Simulation summary

Ca2Ir4ZnP3 (No. 115) / DFT (r2SCAN) / electronic DOS in a window of about ±0.4 eV centered on the Fermi energy: 0.369 states/eV per atom
(100) V5Pd7 surface (No. 12), 12.2 Å slab / DFT (r2SCAN) / nearest-neighbor distance averaged over all atoms: 2.595 angstrom / geometric slab thickness excluding atomic radii: 10.90 angstrom / minimum interatomic distance: 2.490 angstrom
Mg2NiAg (No. 225) / DFT (LDA) (remark: doubtful: it includes the strain energy of another functional's geometry) / formation enthalpy: -0.16 eV/atom
Cd3Se2Te (I-4m2), neutral Se interstitial, 30-atom cell, from the pure elements / PET-OMat-S (machine-learned potential) / defect formation energy: 1.15 eV
tetramanganese nitride (Mn4N) (No. 221), Bi replacing Mn (Bi(Mn)) (12-fold site), 3.12% Bi doping / hybrid DFT (HSE06) (remark: doubtful) / total spin magnetic moment of the cell: 31.47 Bohr magnetons / maximum spin magnetic moment on a single atom: 3.931 Bohr magnetons
GaAl3N2As2 (No. 6), neutral vacancy on the Ga sublattice (V(Ga)), 32-atom supercell, referenced to the pure elements / PET-OMat-S (machine-learned potential) / defect formation energy: 2.46 eV
NiCuAl2 (No. 8), neutral Ni-on-Al antisite defect (Ni(Al)) (next to 9 Al and 3 Ni), 36-atom supercell / HSE03 / electronic DOS in a window of about ±0.4 eV centered on the Fermi energy: 0.399 states/eV per atom
(101) Hf5NbFe4 surface (No. 123), 6.1 Å slab / hybrid DFT (HSE06) / electron work function: 3.94 eV
CeRu2P2 (I4/mmm), S substituting for P, 1 in 10 / hybrid DFT (HSE06) / electronic DOS in a window of about ±0.4 eV centered on the Fermi energy: 0.390 states/eV per atom
Sr2Sn2Bi, thin film exposing the (110) face, thickness: approx. 9 Å, indexing: ordered cell, substitution: In for outermost Sn / hybrid DFT (HSE06) / electronic DOS in a window of about ±0.2 eV centered on the Fermi energy: 0.475 states/eV per atom
SrPtZn (P4/nmm), neutral Sr vacancy, 24-atom cell / hybrid DFT (HSE06) / electronic DOS in a window of about ±0.4 eV centered on the Fermi energy: 0.291 states/eV per atom
VAu3 (No. 194) / DFT-PBEsol (remark: not the ground state) / length of lattice vector a: 5.729 angstrom / unit cell dimension c: 4.609 angstrom / density: 16.27 g/cm^3 / nearest-neighbor distance averaged over all atoms: 2.819 angstrom / minimum interatomic distance: 2.818 angstrom